First-principles data

HSE06-D3(BJ)//r2SCAN+rVV10 predicts that the reaction O-H* + O-Ge(OH)3* → (O)2Ge(OH)2* + H2O (condensation; following O-H* + GeCl4 → O-GeCl3* + HCl and then O-GeCl3* + H2O → O-GeCl2(OH)* + HCl and then O-GeCl2(OH)* + H2O → O-GeCl(OH)2* + HCl and then O-GeCl(OH)2* + H2O → O-Ge(OH)3* + HCl; the grafted Ge is bonded to one O of the surface) on amorphous SiO2 with 4.1 OH per nm² (1.45 nm² cell) (remark: one patch of a glass that a learned potential made) has an E_LUMO − E_vac of the slab after reaction, with any gaseous byproduct removed of -1.85 eV.
r2SCAN+rVV10 gives the etch step (*Ge)SiH2F + HF(g) → *GeH + SiH2F2(g) (HF breaking the last Si-Ge back bond) on hydrogen-terminated germanium (111) with one Ge-H bond per top-layer atom (simulation cell of 1.25 nm²) (remark: its k-points omit Γ, so the gap may be too wide) a vacuum-referenced energy of the slab's lowest unoccupied state after reaction and desorption of any volatile product of -3.20 eV.
r2SCAN+rVV10 predicts that the reaction Si-H* + Ga(NMe2)3 → Si-Ga(NMe2)2* + HNMe2 (ligand exchange on a hydrogen-ended surface) on H-terminated Si(100)-(2×1) with one H per dimer atom (in-plane supercell area of 1.18 nm²) (remark: its k-points omit Γ, so the gap may be too wide) has an E_LUMO − E_vac of the slab after reaction, with any gaseous byproduct removed of -3.31 eV.
HSE06-D3(BJ)//r2SCAN+rVV10 gives the etch step (*Ge)(*Si)Ge(OH)2 + H2O(g) + H2O(g) → (*Si)Ge(OH)3 + *GeH + H2O(g) (H2O breaking the Ge-Ge back bond, with a second H2O as the proton's relay; once the site has reacted with 1 H2O) on H/Si0.5Ge0.5(100)-(2×1) at a coverage of one H on each dimer atom (at the Ge whose 2.44 Å bond ruptures, initially bound to O at 1.79 and 1.80 Å, Si at 2.40 Å and Ge at 2.44 Å, lateral cell area 1.22 nm²) (remark: its k-points omit Γ, so the gap may be too wide; one random arrangement of the alloy) a vacuum-referenced energy of the slab's lowest unoccupied state after reaction and desorption of any volatile product of -3.04 eV.
HSE06-D3(BJ)//r2SCAN+rVV10 predicts that the etch step (*N)2(*NH)Si(OCH3) + H2O(g) → (*N)2(*NH)Si(OH) + CH3OH(g) (H2O replacing OCH3) on β-Si3N4(0001) (NH2: 6.0 nm⁻², NH: 6.0 nm⁻²) (simulation cell of 1.50 nm²) has a vacuum-referenced energy of the slab's lowest unoccupied state after reaction and desorption of any volatile product of -0.76 eV.
HSE06-D3(BJ)//r2SCAN+rVV10 gives the reaction AsH2C(CH3)3(g) + Cl* → AsHC(CH3)3* + HCl(g) (exchange with a surface group; the molecule's H atom bonds to the surface group's Cl atom, and the rest of the molecule stays on the surface) at a surface Ga atom on otherwise clean GaP(001)-2×4 with mixed dimers (a neighbouring P bears H, 2.36 nm² cell) (remark: its k-points omit Γ, so the gap may be too wide) an E_LUMO − E_vac of the slab after reaction, with any gaseous byproduct removed of -3.13 eV.
HSE06-D3(BJ)//r2SCAN+rVV10 predicts that the reaction NH3(g) + H* → NH2* + H2(g) (exchange with a surface group; the two bonds swap partners) at a surface Si atom on H-terminated 4H-SiC(11-20) (in-plane supercell area of 1.07 nm²) (remark: its k-points omit Γ, so the gap may be too wide) has an E_LUMO − E_vac of the slab after reaction, with any gaseous byproduct removed of -1.22 eV.